Calculated properties

We ran PBEsol ΔSCF on r²SCAN geometries on a Mo atom (bonded to 1 C at 2.20 Å, 1 Si at 2.58 Å and 8 Mo at 2.58 to 3.19 Å; bonded to the added C; in the electrode's outer plane) at C on O's site (1.4 Å outside the electrode's outer plane) in a stack of metal-insulator-metal stack (amorphous SiO₂, Mo(110) electrodes, O excess of 1.8 atoms/nm²) (remark: atoms' shifts narrowly missed their lab check; one small model of the interface; the stack has a lower, rebuilt form) and found that its Mo 3d BE shift vs. the same atom without the defect is -0.25 eV, its initial-state Mo 3d binding energy shift relative to the same atom in the defect-free structure is -0.30 eV and its ΔE_B^final(Mo 3d), screening term only, vs. the same atom without the defect is 0.05 eV.
We ran HSE06 on r²SCAN geometries on an O atom (bonded to 1 Ga and 2 Zn; 3.33 Å from the defect) at an O vacancy with one H 2.1 Å away (charge -1; as H on metal; the missing O was bonded to 1 In, 1 Ga and 1 Zn; the metals nearest to the vacant site are Zn at 1.5 Å, Ga at 1.6 Å, In at 2.4 Å, Ga at 3.1 Å and Zn at 3.3 Å) in a-InGaZnO (In:Ga:Zn = 1:3:2) (remark: such values missed their lab check; a learned potential made the glass; the structure isn't a minimum in HSE06; metals trap two of the electrons, and in HSE06 such forms are almost never as stable as charge +1) and found that its ¹⁷O quadrupole coupling C_Q (eQV_zz/h) is 5.67 MHz.
We ran rev-vdW-DF2 on the reaction CH3CH(CH3)NCHCH3* → CH3CH(CH3)NCCH3* + H* on Ni/Si-terminated NiSi(010) (axes b < a < c) (remark: not checked against measurements) and found that its reaction energy for separately adsorbed reactants and products is -0.01 eV.
We ran HSE06 on r²SCAN geometries on an In atom (bonded to 5 O; to 6 O without the defect; 2.49 Å from the defect) at an O vacancy (charge +2; the missing O was bonded to 2 In, 1 Ga and 1 Zn; nearest metals Zn at 2.2 Å, Ga at 2.3 Å, In at 2.5 Å, In at 2.5 Å and Ga at 3.2 Å) in amorphous In-Ga-Zn oxide (In:Ga:Zn = 4:1:1) (remark: such values missed their lab check, which had only other elements; a learned potential made the glass; includes a lasting rearrangement of the glass; the sign means little, as η is near 1) and found that its indium-115 quadrupolar coupling C_Q is 124 MHz.
When the protolytic elimination of HF from In(OH)₂F + H₂O to form In(OH)₃ in the gas phase is calculated with collision-limit rate theory on r²SCAN-D4//ωB97X-D3(BJ) (remark: the same calculation in ωB97M-V missed its lab check on rates; no saddle was found, and the real rate may be far lower), the base-10 logarithm of an upper limit to the limiting high-pressure rate constant k_∞ in cm³ molecule⁻¹ s⁻¹ at 100 °C is -14.6, the base-10 logarithm of an upper limit to the limiting high-pressure rate constant k_∞ in cm³ molecule⁻¹ s⁻¹ at 200 °C is -13.5, the base-10 logarithm of an upper limit to the limiting high-pressure rate constant k_∞ in cm³ molecule⁻¹ s⁻¹ at 300 °C is -12.8 and the base-10 logarithm of an upper limit to the limiting high-pressure rate constant k_∞ in cm³ molecule⁻¹ s⁻¹ at 400 °C is -12.3.
When a surface Al atom (bonded to 3 N, and to F of the adsorbate; 0.1 Å below the adsorbate-free surface's top heavy atom) beside reacted hexafluoroacetylacetone (enol) (split into C5H2F5O2 (on Al and N) and F (on Al)) on clean (101̄0)-oriented AlN surface (1.08 nm⁻² coverage) is calculated with PBEsol ΔSCF on r²SCAN+rVV10 geometries (remark: its lab check passed, but had no case like this; other products may be lower), the Al 2p3/2 chemical shift referenced to the substrate's own Al 2p3/2 line is 0.86 eV.
We ran rev-vdW-DF2 on the reaction SiH₄* + F* → SiH₃* + HF* on Rh(111) precovered with 11.9 F per nm² (lateral cell area: 1.01 nm²) (remark: this method missed its lab check on clean surfaces' barriers; it may split as it lands; a lower path, on which other bonds change too, may exist) and found that its activation barrier with respect to the separately adsorbed reactants is 0.89 eV.
We ran G0W0@ωB97X-D3(BJ)//ωB97X-D3(BJ) on gaseous Ga(acac)3 (name: tris(acetylacetonato)gallium) (remark: not checked against measurements) and found that its ionization energy of occupied level 2, counted from the highest, degenerate levels grouped is 9.5 eV, its ionization energy of occupied level 3, counted from the highest, degenerate levels grouped is 9.8 eV, its ionization energy of occupied level 4, counted from the highest, degenerate levels grouped is 10.9 eV, its ionization energy of occupied level 5, counted from the highest, degenerate levels grouped is 11.4 eV, its ionization energy of occupied level 6, counted from the highest, degenerate levels grouped is 11.9 eV and its ionization energy of occupied level 7, counted from the highest, degenerate levels grouped is 12.4 eV.